Within MACE-MPA-0 (machine-learned potential), PdAuBi4Sb4 (space group C222) is found to have a lowest optical phonon at the zone centre (negative if imaginary) of 15.98 cm⁻¹.
Within SevenNet-0 (machine-learned potential), La2LuO6Sc (space group P3m1, trigonal) is found to have a lowest optical phonon at the zone centre (negative if imaginary) of 48.53 cm⁻¹.
alpha-cristobalite O2Si (space group P41212, tetragonal) (uniaxially strained by -2% along [001]) was studied in SevenNet-l3i5 (machine-learned potential), where its lowest optical phonon at the zone centre (negative if imaginary) equals 42.20 cm⁻¹.
Within MACE-MPA-0 (machine-learned potential), Fe2GeSi (space group P-6m2) is found to have a lowest optical phonon at the zone centre (negative if imaginary) of 92.56 cm⁻¹.